First-principles data

[SG4] orthorhombic intermetallic Pt4CuAl3 in Fmmm (remark: doubtful: it includes the strain energy of another functional's geometry): formation energy = -0.85 eV per atom
[rev-vdW-DF2] orthorhombic cesium silver bromide CsAg2Br3 in Cmcm (remark: doubtful: it includes the strain energy of another functional's geometry): formation energy = -1.00 eV per atom
[r2SCAN] orthorhombic rubidium aluminum sulfide RbAlS2 in Ama2: formation energy = -1.51 eV per atom
[OFR2] tetragonal intermetallic IrIn5 in I4/mcm (remark: doubtful: it includes the strain energy of another functional's geometry): formation energy = -0.16 eV per atom
[PBEsol] tetragonal hafnium titanium niobium nitride HfTi5Nb2N8 in I4/mmm: formation energy = -1.72 eV per atom
[vdW-DF2] tetragonal intermetallic LaYMg4Cd2 in P4/mmm: formation energy = -0.15 eV per atom
[PET-MAD-S 1.6 (machine-learned potential)] tetragonal rubidium sodium lanthanum fluoride Rb2NaLaF6 in I4/m: formation energy = -3.54 eV per atom
[N12] CuWO4 in P21/c (remark: not the ground state; doubtful: it includes the strain energy of another functional's geometry): formation energy = -1.44 eV per atom; vs experiment: CuWO4 (P-1): formation enthalpy = -1105 kJ/mol (298 K)